K4H4Te3S in P1
functional: PET-MAD-S 1.6+D3(BJ) (machine-learned potential)
remark: doubtful
mixing energy relative to KHTe and KHS in the P1 structure: 11.15 meV per atom